First-principles data

Task: estimate the r²SCAN result for an additional C atom in a-W64B20N16 (ground-state site, average across supercells) (remark: a most stable site has a host atom moved to another place, and a lower one may have been missed; a learned potential made the glass).
Answer: distance from C to the nearest host atom 1.94 Å and coordination number of C 6

Q: What does r²SCAN give for an additional C atom in a-Ir45Ta55 (averaged over amorphous models, bottleneck saddle of the minimum-barrier percolation path) (remark: a learned potential made the glass)?
A: The distance from C to the nearest host atom is 2.01 Å and the coordination number of C is 4.